DFT-r2SCAN run on O at an interstitial site in the Σ3(111)[1-10] symmetric tilt grain boundary of bcc W, GB coverage: 1 O/(0.17 nm²), loading: tension along the GB normal, T: 0 K, lateral lattice: fixed, bicrystal: 30 sites, min. width: 4.5 Å, GB spacing: 14 Å (remark: not checked against measurements) finished: change in ideal tensile strength relative to the clean grain boundary = -57.7 %
DFT-r2SCAN run on Hg substituting for Al at the Σ7 (321)[-111] symmetric tilt grain boundary in fcc Al, GB coverage: 1 Hg/(0.30 nm²), loading: tension along the GB normal, T: 0 K, lateral lattice: fixed, bicrystal: 52 sites, min. width: 4.9 Å, GB spacing: 14 Å (remark: not checked against measurements; the boundary with Hg rearranged before its highest stress) finished: change in ideal tensile strength relative to the clean grain boundary = -22.1 %
RPBE run on substitutional thorium impurity at the Σ5 (210)[001] symmetric tilt grain boundary in face-centered cubic iridium, GB coverage: 1 Th/(0.17 nm²), loading: tension along the GB normal, T: 0 K, lateral lattice: fixed, bicrystal: 30 sites, min. width: 3.9 Å, GB spacing: 13 Å (remark: not checked against measurements; the clean boundary gave way in part first, so it may depend much on the loading steps) finished: change in ideal tensile strength relative to the clean grain boundary = -21.4 %
DFT-PBEsol run on Tl substituting for Au at the Σ7 (321)[-111] symmetric tilt grain boundary in fcc Au, one Tl atom per 0.32 nm² of boundary, pulled along its normal at 0 K with the lateral lattice held, 44-site bicrystal 5.1 Å across at its narrowest with boundaries 12 Å apart (remark: not checked against measurements; the boundary with Tl gave way in part first, so it may depend much on the loading steps) finished: change in ideal tensile strength relative to the clean grain boundary = -36.1 %
DFT-PBEsol run on substitutional antimony impurity at the Σ5 (210)[001] symmetric tilt grain boundary in face-centered cubic copper, GB coverage: 1 Sb/(0.14 nm²), loading: tension along the GB normal, T: 0 K, lateral lattice: fixed, bicrystal: 30 sites, min. width: 3.6 Å, GB spacing: 12 Å (remark: not checked against measurements) finished: change in ideal tensile strength relative to the clean grain boundary = -29.3 %